Calculated properties

When the reaction O-Hf(C5H5)(NMe2)2* + iPrOH → O-Hf(C5H5)(NMe2)(OiPr)* + HNMe2 (co-reactant's ligand exchange; following O-H* + HfCp(NMe2)3 → O-Hf(C5H5)(NMe2)2* + HNMe2; the grafted Hf is bonded to one O of the surface) on α-cristobalite SiO₂(101) with 4.9 Q3 silanols (single Si-OH) per nm² (surface supercell of 1.63 nm²) is calculated with RPBE//r2SCAN+rVV10 (remark: r2SCAN+rVV10 missed its lab check on barriers; a higher saddle may lie on the way; a lower path may exist), the forward reaction barrier from the adsorbed state is 1.18 eV and the ETS − E(separated reactants) is 1.01 eV. When the etch step (*Si)3SiCl + HF(g) → (*Si)3SiF + HCl(g) (HF replacing Cl) on Cl-terminated Si(111) (one Cl per surface Si atom) (in-plane cell area of 1.15 nm²) is calculated with HSE06-D3(BJ)//r2SCAN+rVV10 with a CCSD(T) cluster correction (remark: r2SCAN+rVV10 missed its lab check on barriers; a higher saddle may lie on the way), the ΔE‡ relative to the adsorbed reactants is 1.77 eV, the energy of the transition state with respect to the infinitely separated reactants is 1.65 eV and the activation energy of the reverse reaction starting from the adsorbed products is 1.97 eV. We ran RPBE//r2SCAN+rVV10 on the etch step *TiF2 + HF(g) → *TiF2-F + H (on 1 O) (HF splitting its H-F bond) on fluorinated rutile TiO2(110), with 5.2 terminal F and 5.2 bridging F per nm² (at a site where one Ti atom starts bonded to O at 1.86, O at 1.90, O at 1.90, O at 2.02, F at 1.97, F at 1.97 Å, 1.15 nm² cell) (remark: not checked against measurements; sensitive to the slab's thickness; the surface is metastable, as it has a lower form) and found that its intrinsic barrier from the adsorbed state is 1.57 eV, its ETS − E_separated reactants is 1.62 eV, its reverse reaction barrier is 0.55 eV and its overall activation energy, taken as the largest climb from any state to a later one is 1.62 eV. We ran optB88-vdW//r2SCAN+rVV10 on the reaction C4H12NSi* + H2O → C4H13NOSi + H* at a full inhibitor layer of bis(dimethylamino)dimethylsilane (bound by SiMe2(NMe2)2 + H* → SiC4H12N* + C2H7N; 1.7 per nm²) on a-HfO₂ (6.7 OH/nm²) (supercell area of 1.19 nm²) (remark: r2SCAN+rVV10 missed its lab check on layers' densities and losses; one patch of a glass that a learned potential made; the saddle covers only part of the step) and found that its transition-state energy relative to the adsorbed state is 1.48 eV and its energy of the transition state with respect to the separated reactants is 0.85 eV. When the etch step H2O2(g) → H2O (near the surface, with no covalent bond to it) + O (on its neighbour Si and a further Si), with the surface's Si-Si parted (the first reaction of H2O2 near the Ge-Si back bond of (*Si)2(*SiH)GeH) on Si0.5Ge0.5(100)-(2×1), with one H on each dimer atom (at a site where one Si atom starts bonded to Si at 2.35, Ge at 2.38, Ge at 2.40, Ge at 2.41 Å, 1.22 nm² cell) is calculated with rev-vdW-DF2//r2SCAN+rVV10 (remark: r2SCAN+rVV10 missed its lab check on barriers; another bond may react more easily; one random arrangement of the alloy), the intrinsic barrier from the adsorbed state is 0.46 eV, the ETS − E_separated reactants is 0.19 eV, the reverse reaction barrier is 4.94 eV and the overall activation energy, taken as the largest climb from any state to a later one is 0.46 eV. We ran optB88-vdW//r2SCAN+rVV10 on the reaction Ru(tmm)(CO)3 → Ru(tmm)(CO)2* + CO (Ru(tmm)(CO)3 = tricarbonyl(trimethylenemethane)ruthenium) on amorphous Al2O3 with 7.2 F per nm² (1.11 nm² cell) (remark: r2SCAN+rVV10 missed its lab check on barriers; one patch of a glass that a learned potential made; the slab has a lower form) and found that its transition-state energy relative to the adsorbed state is 1.59 eV and its energy of the transition state with respect to the separated reactants is 0.38 eV. We ran optB88-vdW//r2SCAN+rVV10 on the reaction SiH2(NEt2)2 → SiH2(NEt2)* + NEt2* (SiH2(NEt2)2 = bis(diethylamino)silane) on bare W(110) (1.13 nm² cell) (remark: r2SCAN+rVV10 missed its lab check on barriers; crowded by its periodic images) and found that its transition-state energy relative to the adsorbed state is 0.39 eV and its energy of the transition state with respect to the separated reactants is -3.02 eV. We ran r2SCAN+rVV10 on the reaction NH2* + BuCCH → C6H9* + NH3 (BuCCH = 1-hexyne) on amorphous Si3N4 with 4.3 NH2 and 4.3 NH per nm² (1.16 nm² cell) (remark: this method missed its lab check on barriers; its edge-sharing tetrahedra may be unusually reactive; one patch of a glass that a learned potential made; the slab has a lower form) and found that its transition-state energy relative to the adsorbed state is 1.96 eV and its energy of the transition state with respect to the separated reactants is 1.17 eV. We ran HSE06-D3(BJ)//r2SCAN+rVV10 on the reaction C2H5* → H* + C2H4(g) (β-hydride elimination; the group's β H atom goes to a surface Ga atom that is two bonds from its site) at the two atoms of one dimer (Ga-C2H5 and bare As) on otherwise clean GaAs(001)-c(4×4)α (the block's central dimer, A_cell = 1.28 nm²) (remark: not checked against measurements; a lower path may exist; its electronic state is in doubt) and found that its activation energy barrier (Ea) is 1.77 eV and its ΔE‡_overall, largest rise from any state to a subsequent one, desorption step included is 1.85 eV. When the reaction O-H* + GaMe3 → O-GaMe2* + CH4 (first ligand exchange) on Ge(100)-(2×1), OH + H on every dimer, non-alternating (all OH on the same side of the dimer row) (surface supercell of 1.28 nm²) is calculated with ωB97M-V//r2SCAN+rVV10 with a CCSD(T) cluster correction (remark: r2SCAN+rVV10 missed its lab check on barriers), the forward reaction barrier from the adsorbed state is 1.22 eV, the ETS − E(separated reactants) is 0.11 eV, the reverse reaction barrier relative to the adsorbed product state is 1.66 eV and the ΔE‡_overall, largest rise from any state to a subsequent one, desorption step included is 1.22 eV.